Relaxed structures from a DFT study of O on Sb's site at the Ga core of the 30° Shockley partial in GaSb (F-43m)

They can include metastable forms and reference structures, such as a clean host or a free molecule. Learned potentials proposed many of the starting structures, and made any amorphous part.

The defect in the perfect supercell (Ga288OSb287, charge -1), relaxed in r2SCAN:
576
Lattice="22.5373 -21.2484 0 22.5373 21.2484 0 0 0 17.3492" pbc="T T T"
Ga 22.534 -21.247 0.003
Sb 22.543 -18.59 0
Sb 17.531 -15.052 0.002
Ga 20.035 -14.165 -0.001
Sb 12.519 -11.512 0.003
Ga 15.023 -10.623 -0.001
Sb 15.024 -7.965 -0.002
Ga 10.012 -7.078 0.001
Sb 10.014 -4.42 0
Sb 40.055 -4.443 0.021
Ga 5.005 -3.533 0.003
Ga 35.07 -3.517 0.024
Sb 5.011 -0.874 0.001
Sb 35.065 -0.873 0.016
Sb 42.566 -0.891 0.008
Ga 37.568 -0.003 0.012
Sb 22.537 2.655 0.002
Sb 37.566 2.653 0.007
Ga 25.043 3.537 0.001
Ga 32.555 3.529 0.004
Ga 40.068 3.54 0.005
Ga 17.525 3.556 0.004
Sb 17.519 6.209 0.007
Sb 25.041 6.193 0.006
Sb 32.554 6.188 0.005
Ga 20.024 7.084 0.01
Ga 27.547 7.074 0.004
Ga 35.057 7.078 0.004
Ga 12.539 7.241 0.029
Sb 20.024 9.739 0.012
Sb 27.545 9.732 0.007
Ga 22.527 10.621 0.01
Ga 30.047 10.623 0.005
Sb 22.522 13.279 0.01
Sb 30.045 13.28 0.005
Ga 17.501 14.151 0.018
Ga 25.029 14.164 0.008
Sb 25.039 16.822 0.007
Ga 20.022 17.7 0.011
Ga 14.918 10.539 0.06
Sb 15.017 13.206 0.091
Sb 31.344 -11.486 2.134
Ga 26.322 -10.617 2.139
Sb 26.383 -7.963 2.108
Ga 28.931 -7.092 2.052
Sb 28.823 -4.441 2.136
Ga 31.344 -3.617 2.124
Sb 31.325 -0.941 2.144
Ga 8.777 7.112 2.148
Ga 11.37 10.534 2.089
Ga 21.29 -17.703 2.169
Sb 21.296 -15.046 2.165
Sb 28.811 -15.037 2.159
Ga 16.277 -14.166 2.17
Ga 23.804 -14.157 2.16
Sb 16.277 -11.508 2.168
Sb 23.81 -11.501 2.154
Ga 11.265 -10.624 2.171
Ga 18.781 -10.621 2.164
Sb 11.263 -7.966 2.171
Sb 18.784 -7.963 2.162
Sb 33.883 -8.046 2.181
Ga 13.768 -7.077 2.166
Ga 21.293 -7.083 2.153
Ga 36.349 -7.104 2.245
Sb 6.257 -4.423 2.172
Sb 13.769 -4.419 2.166
Sb 21.289 -4.426 2.16
Sb 36.317 -4.442 2.186
Ga 8.761 -3.53 2.168
Ga 16.274 -3.531 2.163
Ga 23.797 -3.545 2.152
Ga 38.812 -3.549 2.191
Sb 1.25 -0.885 2.172
Sb 8.763 -0.873 2.166
Sb 16.273 -0.874 2.164
Sb 23.792 -0.888 2.162
Sb 38.818 -0.891 2.181
Ga 3.754 0.007 2.17
Ga 11.265 0.024 2.163
Ga 18.78 0.006 2.166
Ga 26.299 -0.008 2.158
Ga 33.808 -0.005 2.181
Ga 41.32 -0.001 2.178
Sb 26.296 2.649 2.168
Sb 3.76 2.663 2.166
Sb 11.266 2.682 2.158
Sb 18.778 2.661 2.171
Sb 33.806 2.651 2.177
Sb 41.323 2.656 2.173
Ga 21.284 3.542 2.172
Ga 28.804 3.524 2.165
Ga 36.311 3.536 2.175
Ga 6.265 3.558 2.164
Ga 13.77 3.572 2.167
Sb 13.77 6.224 2.166
Sb 21.283 6.198 2.177
Sb 28.8 6.183 2.172
Sb 36.311 6.193 2.173
Ga 16.279 7.077 2.195
Ga 23.787 7.08 2.176
Ga 31.301 7.077 2.174
Sb 16.277 9.725 2.191
Sb 23.786 9.737 2.179
Sb 31.299 9.735 2.174
Ga 18.772 10.614 2.186
Ga 26.291 10.617 2.177
Sb 18.767 13.271 2.189
Sb 26.286 13.276 2.177
Ga 21.27 14.159 2.183
Ga 28.791 14.167 2.174
Sb 21.279 16.817 2.18
Ga 23.783 17.706 2.176
Sb 22.54 -18.591 4.339
Ga 25.044 -17.702 4.335
Sb 17.533 -15.05 4.338
Sb 25.048 -15.047 4.332
Ga 20.039 -14.163 4.333
Ga 27.554 -14.16 4.326
Sb 12.519 -11.51 4.34
Sb 20.041 -11.505 4.329
Sb 27.561 -11.505 4.315
Ga 15.023 -10.621 4.336
Ga 22.549 -10.622 4.321
Ga 30.075 -10.635 4.297
Sb 15.022 -7.963 4.335
Sb 22.57 -7.966 4.306
Sb 30.068 -7.977 4.284
Ga 10.009 -7.079 4.341
Ga 17.526 -7.074 4.329
Ga 25.091 -7.089 4.278
Ga 32.569 -7.099 4.283
Sb 10.012 -4.422 4.338
Sb 17.526 -4.415 4.335
Sb 25.055 -4.432 4.314
Sb 32.57 -4.446 4.326
Ga 27.563 -3.555 4.309
Ga 35.07 -3.552 4.348
Ga 5.003 -3.539 4.341
Ga 12.516 -3.53 4.335
Ga 20.035 -3.537 4.329
Sb 5.006 -0.882 4.339
Sb 12.516 -0.872 4.333
Sb 20.032 -0.881 4.336
Sb 27.555 -0.898 4.322
Sb 35.063 -0.894 4.347
Sb 42.571 -0.887 4.347
Ga 0 0.001 4.343
Ga 7.51 0.009 4.336
Ga 15.022 0.012 4.336
Ga 22.539 0 4.333
Ga 30.066 -0.033 4.313
Ga 37.565 -0.004 4.348
Sb 30.058 2.63 4.33
Sb 7.514 2.664 4.333
Sb 15.021 2.666 4.336
Sb 22.536 2.656 4.341
Sb 37.565 2.653 4.344
Ga 17.53 3.54 4.347
Ga 25.043 3.538 4.338
Ga 32.555 3.536 4.344
Ga 40.069 3.541 4.341
Ga 10.018 3.557 4.333
Sb 10.021 6.21 4.324
Sb 25.04 6.194 4.345
Sb 32.554 6.193 4.344
Ga 27.548 7.068 4.346
Ga 35.058 7.081 4.342
Sb 12.532 9.722 4.332
Sb 27.544 9.729 4.348
Ga 30.046 10.621 4.344
Sb 30.041 13.279 4.345
Ga 25.032 14.162 4.348
Sb 25.036 16.819 4.345
Sb 40.069 -4.433 4.357
Sb 17.535 6.191 4.357
Ga 12.536 7.075 4.352
Ga 20.034 7.08 4.351
Sb 20.033 9.736 4.354
Ga 15.033 10.604 4.362
Ga 22.534 10.619 4.351
Sb 15.051 13.263 4.405
Sb 22.528 13.276 4.353
Ga 17.542 14.158 4.372
Ga 20.032 17.704 4.351
Ga 28.798 -7.09 6.446
Ga 21.285 -17.707 6.508
Sb 21.287 -15.051 6.504
Sb 28.802 -15.046 6.499
Ga 16.279 -14.166 6.507
Ga 23.792 -14.165 6.499
Sb 16.277 -11.508 6.503
Sb 23.794 -11.509 6.492
Sb 31.303 -11.508 6.486
Ga 11.266 -10.624 6.51
Ga 18.782 -10.622 6.497
Ga 26.303 -10.628 6.482
Sb 11.266 -7.965 6.509
Sb 18.788 -7.964 6.49
Sb 26.294 -7.972 6.471
Sb 33.812 -7.985 6.453
Ga 13.771 -7.075 6.505
Ga 21.298 -7.083 6.475
Sb 6.254 -4.426 6.511
Sb 13.769 -4.416 6.505
Sb 21.291 -4.427 6.493
Sb 28.801 -4.435 6.483
Sb 36.312 -4.438 6.523
Ga 8.759 -3.536 6.508
Ga 16.273 -3.525 6.507
Ga 23.799 -3.547 6.487
Ga 31.304 -3.549 6.487
Ga 38.813 -3.549 6.523
Sb 1.25 -0.887 6.512
Sb 8.761 -0.88 6.506
Sb 16.269 -0.866 6.514
Sb 23.796 -0.89 6.497
Sb 31.307 -0.897 6.497
Sb 38.814 -0.892 6.517
Ga 3.754 0.003 6.508
Ga 11.265 0.012 6.505
Ga 18.78 0.003 6.509
Ga 26.302 -0.008 6.493
Ga 33.81 -0.01 6.514
Ga 41.316 -0.003 6.514
Sb 26.297 2.648 6.504
Sb 33.808 2.647 6.513
Sb 3.757 2.659 6.505
Sb 11.266 2.666 6.505
Sb 18.778 2.658 6.519
Sb 41.319 2.654 6.511
Ga 6.261 3.548 6.502
Ga 13.776 3.54 6.513
Ga 21.283 3.542 6.514
Ga 28.811 3.509 6.51
Ga 36.311 3.537 6.513
Sb 13.778 6.187 6.523
Sb 21.282 6.198 6.524
Sb 28.804 6.173 6.513
Sb 36.312 6.195 6.51
Ga 8.773 7.086 6.495
Ga 16.279 7.078 6.524
Ga 23.787 7.08 6.518
Ga 31.302 7.075 6.515
Sb 16.283 9.733 6.533
Sb 23.784 9.737 6.523
Sb 31.3 9.734 6.513
Ga 11.275 10.609 6.485
Ga 18.783 10.617 6.526
Ga 26.289 10.618 6.518
Sb 18.784 13.274 6.543
Sb 26.277 13.276 6.523
Ga 21.282 14.161 6.53
Ga 28.784 14.165 6.516
Sb 21.281 16.818 6.522
Ga 23.784 17.705 6.516
Ga 36.312 -7.095 6.55
Sb 30.034 -7.976 8.614
Ga 25.026 -7.087 8.635
Ga 32.529 -7.081 8.582
Sb 12.522 9.723 8.65
Sb 22.536 -18.595 8.677
Ga 25.04 -17.706 8.674
Sb 17.528 -15.055 8.677
Sb 25.042 -15.051 8.669
Ga 20.033 -14.168 8.673
Ga 27.547 -14.165 8.667
Sb 12.521 -11.513 8.678
Sb 20.03 -11.511 8.667
Sb 27.547 -11.51 8.655
Ga 15.025 -10.624 8.674
Ga 22.535 -10.628 8.659
Ga 30.057 -10.634 8.661
Sb 15.029 -7.965 8.671
Sb 22.526 -7.972 8.652
Ga 10.013 -7.077 8.678
Ga 17.537 -7.079 8.666
Sb 10.014 -4.419 8.678
Sb 17.53 -4.422 8.671
Sb 25.044 -4.432 8.659
Sb 32.552 -4.437 8.655
Sb 40.057 -4.437 8.695
Ga 35.057 -3.557 8.689
Ga 5.001 -3.54 8.681
Ga 12.518 -3.527 8.676
Ga 20.039 -3.543 8.667
Ga 27.55 -3.544 8.652
Sb 5.005 -0.884 8.678
Sb 12.517 -0.869 8.678
Sb 20.036 -0.887 8.674
Sb 27.549 -0.891 8.665
Sb 35.057 -0.9 8.686
Sb 42.565 -0.891 8.684
Ga 7.509 0.007 8.675
Ga 15.018 0.03 8.689
Ga 22.543 -0.005 8.67
Ga 30.067 -0.048 8.691
Ga 37.558 -0.009 8.684
Sb 30.06 2.619 8.687
Sb 37.561 2.648 8.682
Sb 7.511 2.662 8.672
Sb 15.011 2.691 8.706
Sb 22.54 2.652 8.678
Ga 25.046 3.533 8.677
Ga 32.557 3.524 8.686
Ga 40.064 3.537 8.68
Ga 10.014 3.557 8.674
Ga 17.524 3.551 8.688
Sb 10.015 6.209 8.673
Sb 17.52 6.206 8.703
Sb 25.044 6.191 8.683
Sb 32.555 6.184 8.683
Ga 12.527 7.079 8.685
Ga 20.025 7.086 8.695
Ga 27.55 7.069 8.681
Ga 35.058 7.076 8.681
Sb 20.022 9.743 8.705
Sb 27.546 9.729 8.684
Ga 15.02 10.614 8.695
Ga 22.527 10.622 8.694
Ga 30.047 10.623 8.682
Sb 15.01 13.27 8.729
Sb 22.508 13.278 8.714
Sb 30.045 13.281 8.681
Ga 17.511 14.154 8.707
Ga 25.019 14.161 8.697
Sb 25.034 16.818 8.686
Ga 20.022 17.701 8.689
Ga 22.532 21.246 8.681
Sb 33.773 -7.997 10.714
Ga 21.282 -17.712 10.847
Sb 21.285 -15.055 10.843
Sb 28.8 -15.042 10.837
Ga 16.274 -14.172 10.847
Ga 23.791 -14.17 10.84
Sb 16.276 -11.514 10.843
Sb 23.782 -11.514 10.829
Sb 31.307 -11.482 10.84
Ga 11.268 -10.624 10.847
Ga 18.781 -10.626 10.839
Ga 26.286 -10.633 10.82
Sb 11.269 -7.966 10.845
Sb 18.785 -7.968 10.838
Sb 26.263 -7.978 10.801
Ga 13.774 -7.077 10.841
Ga 21.293 -7.086 10.834
Ga 28.75 -7.078 10.755
Sb 6.259 -4.421 10.85
Sb 13.772 -4.42 10.842
Sb 21.289 -4.43 10.837
Sb 28.792 -4.434 10.82
Ga 8.763 -3.528 10.847
Ga 16.277 -3.533 10.841
Ga 23.796 -3.548 10.833
Sb 8.765 -0.869 10.847
Sb 16.276 -0.875 10.847
Sb 23.793 -0.892 10.84
Ga 3.751 0.003 10.847
Ga 11.268 0.027 10.847
Ga 18.783 0.004 10.844
Ga 26.3 -0.011 10.84
Sb 26.297 2.646 10.846
Sb 41.314 2.648 10.849
Sb 3.756 2.659 10.844
Ga 21.286 3.54 10.848
Ga 28.805 3.522 10.849
Ga 6.261 3.554 10.84
Sb 36.308 6.184 10.85
Ga 8.763 7.118 10.834
Ga 31.303 7.076 10.85
Sb 31.302 9.734 10.849
Ga 11.31 10.602 10.824
Ga 36.263 -7.108 10.893
Sb 36.294 -4.451 10.864
Ga 31.332 -3.653 10.883
Ga 38.793 -3.556 10.859
Sb 31.317 -0.969 10.864
Sb 1.246 -0.889 10.851
Sb 38.806 -0.899 10.854
Ga 33.803 -0.036 10.862
Ga 41.309 -0.009 10.853
Sb 33.805 2.627 10.855
Sb 11.266 2.688 10.85
Sb 18.78 2.66 10.852
Ga 36.306 3.523 10.854
Ga 13.756 3.618 10.878
Sb 21.284 6.197 10.857
Sb 28.802 6.182 10.85
Sb 13.735 6.293 10.916
Ga 16.261 7.104 10.87
Ga 23.789 7.079 10.852
Sb 23.786 9.736 10.859
Sb 16.249 9.757 10.886
Ga 18.753 10.629 10.871
Ga 26.291 10.618 10.853
Sb 18.7 13.283 10.916
Sb 26.289 13.277 10.856
Ga 21.224 14.159 10.884
Ga 28.793 14.169 10.851
Sb 21.268 16.815 10.861
Ga 23.776 17.702 10.855
Sb 29.96 -7.997 12.904
Sb 22.534 -18.599 13.016
Ga 25.039 -17.709 13.014
Sb 17.525 -15.063 13.015
Sb 25.043 -15.057 13.011
Ga 20.03 -14.172 13.012
Ga 27.547 -14.17 13.012
Sb 12.52 -11.513 13.015
Sb 20.032 -11.514 13.008
Sb 27.523 -11.525 12.988
Ga 15.024 -10.624 13.012
Ga 22.539 -10.63 13.004
Ga 30.016 -10.645 13.025
Sb 15.025 -7.966 13.01
Sb 22.549 -7.972 13.003
Ga 32.53 -7.404 12.965
Ga 10.015 -7.078 13.014
Ga 17.531 -7.08 13.008
Ga 25.061 -7.092 13
Sb 32.573 -4.666 13.041
Sb 10.016 -4.42 13.013
Sb 17.529 -4.423 13.009
Sb 25.048 -4.435 13.002
Sb 40.036 -4.441 13.034
Ga 27.556 -3.558 13.003
Ga 35.018 -3.621 13.042
Ga 5.005 -3.532 13.018
Ga 12.52 -3.529 13.011
Ga 20.036 -3.541 13.006
Sb 5.011 -0.873 13.015
Sb 12.519 -0.871 13.012
Sb 20.034 -0.885 13.011
Sb 27.552 -0.901 13.007
Sb 35.042 -0.949 13.029
Sb 42.558 -0.897 13.023
Ga 7.514 0.026 13.015
Ga 15.021 0.023 13.013
Ga 22.54 -0.003 13.009
Ga 30.065 -0.037 13.013
Ga 37.542 -0.039 13.026
Sb 30.058 2.626 13.015
Sb 37.553 2.626 13.022
Sb 7.52 2.687 13.013
Sb 15.018 2.682 13.021
Sb 22.539 2.653 13.016
Ga 25.044 3.536 13.014
Ga 32.555 3.528 13.018
Ga 40.056 3.525 13.019
Ga 10.021 3.592 13.019
Ga 17.526 3.555 13.019
Sb 17.521 6.209 13.03
Sb 25.042 6.192 13.02
Sb 32.554 6.187 13.018
Sb 10.018 6.258 13.011
Ga 20.026 7.085 13.024
Ga 27.548 7.072 13.018
Ga 35.057 7.077 13.017
Sb 20.019 9.741 13.032
Sb 27.546 9.731 13.021
Ga 14.959 10.641 13.042
Ga 22.524 10.621 13.026
Ga 30.049 10.622 13.018
Sb 22.522 13.278 13.029
Sb 30.048 13.28 13.018
Ga 25.03 14.165 13.022
Sb 25.039 16.823 13.021
Ga 20.011 17.694 13.03
Ga 22.527 21.242 13.02
Ga 12.472 7.268 13.098
Ga 17.381 14.157 13.094
Sb 12.402 9.991 13.161
Sb 14.822 13.287 13.168
Ga 33.449 -9.201 14.547
Sb 31.49 -11.258 15.141
Ga 28.852 -7.109 15.141
Ga 21.275 -17.719 15.183
Sb 21.283 -15.059 15.18
Sb 28.875 -14.956 15.176
Ga 16.276 -14.169 15.183
Ga 23.79 -14.169 15.177
Sb 16.276 -11.511 15.18
Sb 23.792 -11.512 15.174
Ga 11.267 -10.625 15.184
Ga 18.781 -10.625 15.177
Ga 26.302 -10.632 15.167
Sb 11.267 -7.966 15.183
Sb 18.785 -7.967 15.175
Sb 26.329 -7.976 15.165
Ga 13.771 -7.077 15.179
Ga 21.294 -7.085 15.171
Sb 28.816 -4.451 15.163
Sb 36.234 -4.525 15.229
Sb 6.259 -4.422 15.185
Sb 13.771 -4.419 15.179
Sb 21.289 -4.429 15.174
Ga 31.342 -3.621 15.153
Ga 38.759 -3.616 15.206
Ga 8.763 -3.529 15.181
Ga 16.276 -3.531 15.177
Ga 23.796 -3.547 15.17
Sb 1.261 -0.874 15.186
Sb 8.765 -0.871 15.18
Sb 16.274 -0.873 15.179
Sb 23.793 -0.891 15.176
Sb 31.32 -0.949 15.172
Sb 38.783 -0.94 15.196
Ga 3.768 0.029 15.183
Ga 11.268 0.025 15.179
Ga 18.781 0.006 15.179
Ga 26.299 -0.009 15.174
Ga 33.807 -0.021 15.186
Ga 41.29 -0.032 15.19
Sb 26.297 2.647 15.181
Sb 33.806 2.639 15.185
Sb 41.306 2.632 15.187
Sb 3.786 2.693 15.18
Sb 11.269 2.684 15.18
Sb 18.779 2.662 15.186
Ga 21.284 3.543 15.184
Ga 28.805 3.521 15.182
Ga 36.308 3.53 15.187
Ga 6.295 3.618 15.18
Ga 13.765 3.597 15.179
Sb 21.282 6.199 15.191
Sb 28.802 6.182 15.186
Sb 36.309 6.189 15.185
Sb 13.748 6.258 15.211
Ga 16.259 7.112 15.191
Ga 23.786 7.08 15.188
Ga 31.302 7.076 15.186
Ga 8.861 7.269 15.175
Sb 23.785 9.736 15.191
Sb 31.301 9.734 15.186
Sb 16.239 9.763 15.214
Ga 18.747 10.616 15.199
Ga 26.29 10.62 15.188
Sb 18.75 13.274 15.199
Sb 26.287 13.278 15.189
Ga 21.259 14.165 15.191
Ga 28.792 14.168 15.186
Sb 21.28 16.822 15.193
Ga 23.787 17.714 15.189
Ga 35.995 -7.211 15.464
O 34.211 -7.906 15.863
Sb 12.393 9.867 17.112
Sb 30.281 -7.96 17.226
Ga 32.961 -7.21 17.197
Ga 25.049 -17.695 17.346
Sb 25.061 -15.039 17.341
Ga 27.569 -14.142 17.336
Sb 20.035 -11.508 17.346
Sb 27.586 -11.489 17.327
Ga 22.542 -10.625 17.34
Ga 30.101 -10.606 17.289
Sb 22.553 -7.969 17.337
Ga 17.53 -7.079 17.343
Ga 25.065 -7.092 17.324
Sb 32.63 -4.525 17.298
Sb 17.528 -4.422 17.345
Sb 25.053 -4.434 17.335
Ga 27.561 -3.555 17.324
Ga 12.518 -3.528 17.347
Ga 20.035 -3.54 17.342
Sb 12.518 -0.87 17.346
Sb 20.033 -0.884 17.347
Sb 27.552 -0.899 17.339
Ga 7.514 0.024 17.346
Ga 15.021 0.024 17.345
Ga 22.539 -0.001 17.344
Ga 30.066 -0.039 17.335
Sb 30.058 2.625 17.347
Sb 7.522 2.683 17.344
Sb 15.017 2.681 17.345
Ga 10.019 3.598 17.338
Sb 10.055 6.259 17.336
